Calculated properties

a-GaZnO (Ga:Zn = 1:1), O atom (neighbours Ga at 1.85 Å (which has 4 O), Ga at 1.92 Å (4 O), Ga at 2.01 Å (5 O), Zn at 2.22 Å (4 O); 2.58 Å from the defect) at an O vacancy (charge +2; the missing O was bonded to 1 Ga and 3 Zn; nearest metals Ga at 2.1 Å, Zn at 2.2 Å, Zn at 2.2 Å, Zn at 2.2 Å and Ga at 3.0 Å) by HSE06 ΔSCF on r²SCAN geometries (remark: not checked against measurements; a learned potential made the glass; includes a lasting rearrangement of the glass; without the cell's charged background, about 0.2 eV higher per unit of positive charge) => O 1s core-level shift (CLS) from the mean O binding energy in the pristine film 0.74 eV
InGaZnO4 with an amorphous structure, O atom (neighbours Zn at 1.90 Å (which has 3 O), Zn at 2.00 Å (4 O), In at 2.17 Å (5 O); 2.03 Å from the defect) at an O vacancy (charge +2; the missing O was bonded to 1 In and 3 Zn; nearest metals Zn at 2.2 Å, In at 2.2 Å, Zn at 2.4 Å, Zn at 2.5 Å and Zn at 3.3 Å) by r²SCAN ΔSCF (remark: not checked against measurements; a learned potential made the glass; without the cell's charged background, about 0.2 eV higher per unit of positive charge) => O 1s core-level shift (CLS) from the mean O binding energy in the pristine film 0.26 eV